Calculated properties

[HSE06 (partly with r²SCAN force constants) + T-matrix and Boltzmann transport] 3C-silicon carbide, Ta_i, q = +3, without phonon-carrier scattering (remark: the same calculation in r2SCAN missed its lab check on dopants that give free carriers; the defect's scattering is probably a little low; may not be converged in the phonon mesh; rough, as it's largely extrapolated to long waves; from a small supercell, whose images affect the defect strongly; rough, as a distortion around the defect is nearly unstable): lattice thermal conductivity at 300 K (1e21 defects/cm³) = 30.1 W/(m K)